Crystal  Symmetry  System  Functional  Lowest optical phonon at the zone centre (negative if imaginary) [cm⁻¹]
LiMg2AlO4  #121  -  MACE-MPA-0 (machine-learned potential)  256.5
SrMgZnGa2  I-4m2  at 4 GPa  HISS  105.3